Calculated properties

MACE-MPA-0 (machine-learned potential) predicts that IrPt3Si4 in Pm, monoclinic ((001) plane strained biaxially by +1.5%) has an energy relative to the unstrained structure of 5.796 meV/atom and a direction-averaged in-plane stress σip (positive for tension) of 3.986 GPa.
PET-OMat-S (machine-learned potential) predicts that FeNi5 in P-3m1, trigonal (uniaxial strain ε = -1.2% along [0001]) has an energy relative to the unstrained structure of 1.609 meV/atom and a tension-positive uniaxial stress of -3.980 GPa.
PBE gives Al2NbO8Ta in Cm, monoclinic ((001) plane strained biaxially by -3%) an energy relative to the unstrained structure of 17.77 meV/atom and a direction-averaged in-plane stress σip (positive for tension) of -7.252 GPa.
MACE-MPA-0+D3(BJ) (machine-learned potential) predicts that Li2GaAlO4 in Pc (+3% biaxial strain in the (001) plane, other dimensions held) has an energy relative to the unstrained structure of 12.17 meV/atom and a direction-averaged in-plane stress σip (positive for tension) of 5.755 GPa.
PBEsol gives WTeMo2O12 in P4 (-2.25% biaxial strain in the (100) plane, other dimensions held) an energy relative to the unstrained structure of 14.21 meV/atom and a direction-averaged in-plane stress σip (positive for tension) of -8.217 GPa.
PBE predicts that ordered SnS1.5Te0.5 in Ima2, orthorhombic (shear strain of +3% between the [100] and [001] directions) has an energy relative to the unstrained structure of 1.051 meV/atom and a σ_shear of 0.420 GPa.
PET-OMat-S (machine-learned potential) predicts that Ni4O5Zn in Immm, orthorhombic ((001) plane strained biaxially by -1.5%) has an energy relative to the unstrained structure of 4.197 meV/atom and a direction-averaged in-plane stress σip (positive for tension) of -4.799 GPa.
SevenNet-l3i5 (machine-learned potential) predicts that ordered Hf0.6Zr0.4N in C2/m, monoclinic ((001) plane strained biaxially by +3%) has an energy relative to the unstrained structure of 29.00 meV/atom and a direction-averaged in-plane stress σip (positive for tension) of 12.45 GPa.
SevenNet-l3i5 (machine-learned potential) gives Ga2Pd2Sm in I4/mmm, tetragonal ((110) plane strained biaxially by -2%) (remark: doubtful: it relaxed to a cell whose proportions differ from the given one's by over 8%) an energy relative to the unstrained structure of 3.682 meV/atom and a direction-averaged in-plane stress σip (positive for tension) of -1.421 GPa.
PET-MAD-S 1.6 (machine-learned potential) predicts that O6PbSrTi2 in P4/mmm, tetragonal ((001) plane strained biaxially by +0.75%) has an energy relative to the unstrained structure of 1.442 meV/atom and a direction-averaged in-plane stress σip (positive for tension) of 2.527 GPa.
PBEsol gives Al5InN6 in P3m1, trigonal (shear strain of +5.4% between the [1-100] and [11-20] directions) an energy relative to the unstrained structure of 10.66 meV/atom and a σ_shear of 5.618 GPa.
MACE-MPA-0+D3(BJ) (machine-learned potential) gives BiLiO2 in P4mm, tetragonal (+4.5% biaxial (100) strain at constant perpendicular cell length) an energy relative to the unstrained structure of 15.00 meV/atom and a direction-averaged in-plane stress σip (positive for tension) of 3.448 GPa.